Calculated properties

the aqueous oxidation of the Ga-Sb bond of Ga(OH)2(H2O)-SbH2 (a cluster model of GaSb) by H2O2 (3 further explicit waters, etchant at 1 mol/L, multistep oxidation) was studied in LC-ωPBE-D3(BJ)/SMD//B3LYP-D4 (remark: this method missed its lab check; B3LYP-D4 and ωB97M-V disagree, so the saddle may be misplaced; the metal has fewer neighbors than in many solids, so may react far more easily than its film; the metal may hold too few waters; ωB97M-V's barriers on metals are below measured ones), where its log10 of the Eyring rate per bond in s⁻¹ (25 °C, 1 mol/L of etchant) equals -9.8. the aqueous cleavage of the Si-Si bond of Si(OH)3-SiH2CH3 (a cluster model of carbon-doped silicon) by F⁻ (3 further explicit waters, etchant at 1 mol/L, associative path) was studied in r2SCAN-D4/SMD//B3LYP-D4 (remark: this method missed its lab check; the change with temperature is unreliable), where its log10 of the Eyring rate per bond in s⁻¹ (80 °C, 1 mol/L of etchant) equals 0.4. Within r2SCAN-D4/SMD//B3LYP-D4, the aqueous cleavage of the Ge-O bond of Ge(OH)3-OSiH3 (a cluster model of SiGe's oxide) by oxalic acid (3 further explicit waters, etchant at 1 mol/L, associative path) (remark: this method missed its lab check; the change with temperature is unreliable) is found to have a log10 of the Eyring rate per bond in s⁻¹ (80 °C, 1 mol/L of etchant) of 5.4. Within DLPNO-CCSD(T)/CBS//B3LYP-D4 plus ωB97M-V/SMD solvation, acidic In–P hydrolysis (cluster: In(OH)2(H2O)-PH2, model for: InP, etchant: aq. H3O⁺) (1 further explicit water, etchant at 1 mol/L, hydrolysis) (remark: this method missed its lab check; the change with temperature is unreliable; the metal has fewer neighbors than in many solids, so may react far more easily than its film; the metal may hold too few waters; with so few waters the barrier may be far off; ωB97M-V's barriers on metals are below measured ones) is found to have a log10 of the Eyring rate per bond in s⁻¹ (80 °C, 1 mol/L of etchant) of -3.9 and a log10 of the Eyring rate per bond in s⁻¹ (160 °C, 1 mol/L of etchant) of -1.3. Within DLPNO-CCSD(T)/CBS//B3LYP-D4 plus ωB97M-V/SMD solvation, H3O⁺-mediated acidic hydrolysis of the Si-H bond of SiH2(SiH3)-H in water (model of silicon) (3 further explicit waters, etchant at 1 mol/L, direct path with no adduct) (remark: this method missed its lab check; the change with temperature is unreliable; probably too high, as the hydronium must stay beside the bond) is found to have a log10 of the Eyring rate per bond in s⁻¹ (80 °C, 1 mol/L of etchant) of -9.7 and a log10 of the Eyring rate per bond in s⁻¹ (160 °C, 1 mol/L of etchant) of -7.2. Within r2SCAN-D4/SMD//B3LYP-D4, NH3-mediated Al–N bond scission in the AlN model cluster Al(OH)2(H2O)-NHAl(OH)2(H2O) in water (3 further explicit waters, etchant at 1 mol/L, a path on which the metal first binds the new group) (remark: this method missed its lab check; the metal has fewer neighbors than in many solids, so may react far more easily than its film; the metal may hold too few waters; ωB97M-V's barriers on metals are below measured ones; forms with a further bridge, which can be much lower, were left out) is found to have a log10 of the Eyring rate per bond in s⁻¹ (25 °C, 1 mol/L of etchant) of 2.4. the aqueous cleavage of the Si-Si bond of SiF2-Si on an edge of a ten-atom cage cut from silicon and capped with H, as on a (100) face (a cluster model of silicon) by water (helped by NH3) (3 further explicit waters, etchant at 1 mol/L, associative path) was studied in PBE0-D3(BJ)/SMD//B3LYP-D4 (remark: this method missed its lab check; the change with temperature is unreliable), where its log10 of the Eyring rate per bond in s⁻¹ (80 °C, 1 mol/L of etchant) equals 5.6. Si-C oxidation in Si(OH)F2-CH2SiH3 (SiC or SiCO cluster model) by peroxyethanoic acid, aqueous (3 further explicit waters, etchant at 1 mol/L, multistep oxidation) was studied in ωB97M-V/C-PCM//B3LYP-D4 (remark: this method missed its lab check; the change with temperature is unreliable; probably too high, as this functional overestimates saddles with a long O-O bond), where its log10 of the Eyring rate per bond in s⁻¹ (80 °C, 1 mol/L of etchant) equals -8.1. Within r2SCAN-D4/SMD//B3LYP-D4, the aqueous oxidation of the Ge-Si bond of GeH2(SiH3)-SiH3 (a cluster model of SiGe) by H2O2 with HCl (3 further explicit waters, etchant at 1 mol/L, its parts already together, one-step oxidation) (remark: this method missed its lab check; the change with temperature is unreliable; another saddle is lower in this method; ωB97M-V's barriers for Ge and SiGe are far above those from measured etch rates) is found to have a log10 of the Eyring rate per bond in s⁻¹ (80 °C, 1 mol/L of preassociated etchant) of -3.3. Si-C oxidation in Si(OH)2F-CH2SiH3 (SiC or SiCO cluster model) by H2SO5, aqueous (3 further explicit waters, etchant at 1 mol/L, its parts already together, multistep oxidation) was studied in r2SCAN-D4/SMD//B3LYP-D4 (remark: this method missed its lab check; the change with temperature is unreliable), where its log10 of the Eyring rate per bond in s⁻¹ (80 °C, 1 mol/L of preassociated etchant) equals -0.9 and its log10 of the Eyring rate per bond in s⁻¹ (130 °C, 1 mol/L of preassociated etchant) equals -0.5. Si–O bond breaking by H2O in the presence of assisting H3PO4 in aqueous solution for Si(CH2OH)(OH)2–OSiH3, a cluster model of a low-k film or silane monolayer (3 further explicit waters, etchant at 1 mol/L, associative path) was studied in LC-ωPBE-D3(BJ)/SMD//B3LYP-D4 (remark: this method missed its lab check; the change with temperature is unreliable), where its log10 of the Eyring rate per bond in s⁻¹ (80 °C, 1 mol/L of etchant) equals 0.6 and its log10 of the Eyring rate per bond in s⁻¹ (160 °C, 1 mol/L of etchant) equals 0.7. the aqueous cleavage of the In-O bond of In(OH)2(H2O)-OZn(OH)(H2O)2 (a cluster model of an oxide of In, Ga, Zn or Sn, such as IGZO or ITO) by F⁻ (3 further explicit waters, etchant at 1 mol/L, a path on which the metal first binds the new group) was studied in ωB97M-V/SMD//B3LYP-D4 (remark: this method missed its lab check; the metal has fewer neighbors than in many solids, so may react far more easily than its film; the metal may hold too few waters; ωB97M-V's barriers on metals are below measured ones; forms with a further bridge, which can be much lower, were left out), where its log10 of the Eyring rate per bond in s⁻¹ (25 °C, 1 mol/L of etchant) equals 6.6. Within LC-ωPBE-D3(BJ)/SMD//B3LYP-D4, aqueous Si-Ge scission with the HF/H3O⁺ pair as the etchant (Si(GeH3)3-GeH3 cluster for SiGe) (3 further explicit waters, etchant at 1 mol/L, its parts already together, direct path with no adduct) (remark: this method missed its lab check; the change with temperature is unreliable; ωB97M-V's barriers for Ge and SiGe are far above those from measured etch rates) is found to have a log10 of the Eyring rate per bond in s⁻¹ (80 °C, 1 mol/L of preassociated etchant) of -12.7. Within LC-ωPBE-D3(BJ)/SMD//B3LYP-D4, H3PO4-mediated Al–P bond scission in the AlP model cluster AlCl2(H2O)-PH2 in water (3 further explicit waters, etchant at 1 mol/L, a path on which the metal first binds the new group) (remark: this method missed its lab check; the change with temperature is unreliable; the vibrations don't confirm a saddle; the metal has fewer neighbors than in many solids, so may react far more easily than its film; the metal may hold too few waters; ωB97M-V's barriers on metals are below measured ones) is found to have a log10 of the Eyring rate per bond in s⁻¹ (80 °C, 1 mol/L of etchant) of 6.6 and a log10 of the Eyring rate per bond in s⁻¹ (160 °C, 1 mol/L of etchant) of 7.7. Within LC-ωPBE-D3(BJ)/SMD//B3LYP-D4, the aqueous cleavage of the Ge-O bond of Ge(OH)3-OSiH3 (a cluster model of SiGe's oxide) by HF2⁻ (no further explicit waters, etchant at 1 mol/L, associative path) (remark: this method missed its lab check; the change with temperature is unreliable; with so few waters the barrier may be far off) is found to have a log10 of the Eyring rate per bond in s⁻¹ (80 °C, 1 mol/L of etchant) of 6.9. hydrolytic Si–N scission mediated by aqueous NH3 in a Si(NHSiH3)2(NH2)-NHSiH3 cluster representing silicon nitride (3 further explicit waters, etchant at 1 mol/L, associative path) was studied in PBE0-D3(BJ)/SMD//B3LYP-D4 (remark: this method missed its lab check; the change with temperature is unreliable; ωB97M-V's Si-N barriers are far below those from measured etch rates), where its log10 of the Eyring rate per bond in s⁻¹ (80 °C, 1 mol/L of etchant) equals 2.0.